ωB97X gives AgTl2GaF6 [P-3m1] a calculated min. direct gap of 9.789 eV. WC predicts that Cs2 F4 K1 Rb1 [P2/m] has a calculated min. direct gap of 5.525 eV. SCAN0 gives Al2 Ga1 In3 Sb6 [P3m1] a calculated min. direct gap of 1.058 eV. PBE0 gives laitakarite (Bi4Se3) [R-3m] (-3% uniaxial strain along [1-100]) a calculated min. direct gap of 0.634 eV. GGA-PBEsol gives MgCd3Te4 [P-4m2] a calculated min. direct gap of 1.018 eV. HSE predicts that Ga4 Hg1 P4 Se1 [R3m] (ε_biax = +0.75% in the (0001) plane) has a calculated min. direct gap of 1.635 eV, a strain energy of 1.274 meV per atom and a mean in-plane normal stress in the tension-positive convention of 1.232 GPa. TPSSh predicts that Cu3 Se3 Te1 V1 [R3m] (lattice parameters set to Cu3VS3Te values) has a calculated min. direct gap of 1.786 eV. r2SCAN0 predicts that Al1 S1 [Pnnm] has a calculated min. direct gap of 3.484 eV.